{"formula": "Sr2Cu3O5", "sg": "Cmmm", "xc": "derived from the RPA on the spins' coupling (on r2SCAN+U's orbitals)", "energy gain of the best antiparallel spin arrangement over parallel alignment in the random phase approximation [meV per magnetic atom]": 193}
{"formula": "cubic NpN2", "sg": "Fm-3m, no. 225", "xc": "DFT-r2SCAN", "magnetic moment per atom [Bohr magnetons per atom]": 0.33}
{"formula": "orthorhombic K2CuBi", "sg": "Cmcm, no. 63", "xc": "r2SCAN+rVV10", "G [GPa]": 8, "Young's modulus [GPa]": 22}
{"formula": "monoclinic In5As4P", "sg": "C2, no. 5", "xc": "r2SCAN+rVV10", "magnetic moment per atom [Bohr magnetons per atom]": 0.00}
{"formula": "orthorhombic SrMgH4", "sg": "Cmc2_1, no. 36", "xc": "DFT-r2SCAN", "G [GPa]": 29, "Young's modulus [GPa]": 70}
{"formula": "monoclinic Ag2TeO2", "sg": "P2_1/c, no. 14", "xc": "r2SCAN+rVV10", "magnetic moment per atom [Bohr magnetons per atom]": 0.00}
{"formula": "monoclinic MgAlGeN3", "sg": "Cc, no. 9", "xc": "DFT-r2SCAN", "E_form [eV per atom]": -1.03}
{"formula": "triclinic GdZn3O4", "sg": "P-1, no. 2", "xc": "the learned potential PET-OMATPES, at its own relaxed structure and not DFT's", "V0 (MLIP-relaxed structure) [Å3/atom]": 13.41, "MLFF-predicted E_form after MLFF relaxation [eV per atom]": -2.077, "formation energy with respect to competing phases, with relaxations and energies from the same ML interatomic potential [meV atom⁻¹]": 105}
{"formula": "tetragonal Fe3Co2", "sg": "I4/mmm, no. 139", "xc": "DFT-r2SCAN", "E_form [eV per atom]": -0.19}
{"formula": "Cu3SnO5", "sg": "Pna21", "case": "double counting: following, bands: r2scan, kelvin: 600", "xc": "r2SCAN+DMFT at 600 K, paramagnetic", "largest long-lived local moment along one axis in paramagnetic DMFT [μ_B]": 0.90, "maximum root-mean-square z component of the instantaneous local moment in DMFT [μ_B]": 0.96}
{"formula": "orthorhombic GaO", "sg": "Pbca, no. 61", "xc": "DFT-HSE06", "theoretical bandgap energy [eV]": 3.23}
{"formula": "Cu2NiN2F4", "sg": "P2/m", "xc": "DFT-HSE06", "theoretical Eg (direct) [eV]": 3.36}
{"formula": "NaHgP", "sg": "P63/mmc", "case": "(10-11) surface", "xc": "DFT-r2SCAN", "E_surf [J/m2]": 0.39}
{"formula": "MnSb2O6", "sg": "P-31m", "xc": "DFT-r2SCAN", "G [GPa]": 59, "Young's modulus [GPa]": 155}
{"formula": "tetragonal Ba3Ti2S6", "sg": "I4/mmm, no. 139", "xc": "DFT-HSE06", "volume per atom [Å3/atom]": 26.6}
{"formula": "BaAuInO4", "sg": "C2/m", "xc": "DFT-r2SCAN", "volume per atom [Å3/atom]": 19.1}